compound & symmetry & system & expt. & theory & remark & result \\
\hline
tetragonal IrPd & P4/mmm & - & - & vdW-DF & - & product of resistivity and electron mean free path, averaged over directions 5.250 10⁻¹⁶ Ω m²; basal-plane resistivity scaling figure of merit (ρ_0λ) 5.207 10⁻¹⁶ Ω m²; ρ_0λ along c 5.337 10⁻¹⁶ Ω m²; ν_H 0.318; polycrystalline longitudinal sound velocity 4.570 km/s; shear sound speed (polycrystalline) 2.359 km/s \\
NbFe2In & Fm-3m & +2% biaxial strain in the (110) plane & - & revTPSS & - & density of electronic states g(E) within roughly 0.2 eV on either side of the Fermi level 0.264 states/eV per atom; average electron speed at the Fermi level 1.420 10⁵ m/s; energy difference ΔE with respect to the unstrained lattice 12.68 meV/atom; mean in-plane stress σ_∥ (positive = tensile) 7.333 GPa \\
monoclinic Sr2Ni2Ru2Si3Ge & C2 & +1.5% equibiaxial strain in (001) & - & DFT (r2SCAN) & - & cell volume per atom 18 Å^3/atom \\
cubic Pt7Ag & Fm-3m & cell parameters taken from Pt7Ni & - & DFT (r2SCAN) & - & mean nearest-neighbor separation 2.759 Å; Ag-site bond length averaged over the 12 nearest neighbours 2.759 Å \\
B3 BeS & - & - & band gap 5.5 eV & LC-ωPBE & - & calculated bandgap 8.8 eV \\
tetragonal Zn3S2Te & I-4m2 & -1.5% axial strain in the [001] direction & - & r2SCAN-L & - & cell volume per atom 22 Å^3/atom \\
rhombohedral Sn2ZrSe6 & R-3 & -3.6% equibiaxial strain in (0001) & - & rVV10 & - & energy difference ΔE with respect to the unstrained lattice 18.64 meV/atom; mean in-plane stress σ_∥ (positive = tensile) -3.320 GPa \\
Sn3GeO8 & P-4m2 & +2% biaxial strain in the (110) plane & - & DFT (PBEsol) & - & energy difference ΔE with respect to the unstrained lattice 5.975 meV/atom; mean in-plane stress σ_∥ (positive = tensile) 3.669 GPa \\
rhombohedral CsRb2LaI6 & R3 & - & - & DFT (r2SCAN) & - & cell volume per atom 57 Å^3/atom \\
B1 CsF & - & +2.25% equibiaxial strain in (001) & - & PET-MAD-S 1.6 (machine-learned potential) & - & energy difference ΔE with respect to the unstrained lattice 4.379 meV/atom; mean in-plane stress σ_∥ (positive = tensile) 1.066 GPa \\
tetragonal Co3Ga & I4/mmm & - & - & hybrid DFT (HSE06) & - & magnetic moment 1.4 μB/atom \\
SiC & P-6m2 & +1% uniaxial strain along [11-20] & SiC (6H, P63mc): thermal conductivity 4.9 W/(cm K) (single crystal, in the basal plane, 300 K, n-type, N impurity 1e17 per cm3, longitudinal heat flow); unstrained SiC (4H, P63mc): thermal conductivity 345 W/(m K) (single crystal, along c, 300 K, semi-insulating); unstrained SiC (6H, P63mc): thermal conductivity 4.9 W/(cm K) (298 K) & r2SCAN+rVV10 & doubtful: two programs disagree under rev-vdW-DF2 & isotropic average of the lattice thermal conductivity tensor at 300 K 110.7 W/(m K); κ_lat ⊥ c at 300 K 163.3 W/(m K); phonon thermal conductivity along the c-axis at 300 K 5.544 W/(m K); average κ_L at 300 K (isotopically pure) 113.8 W/(m K) \\